Calculated properties

At the rev-vdW-DF2 level, adsorbed OH on Mo(110) with preadsorbed PF₃ at 3.6 per nm² (supercell area of 1.12 nm²) shows a minimum adsorbate–surface O–Mo distance of 2.11 Å and a d_O–H of the adsorbed species of 0.98 Å.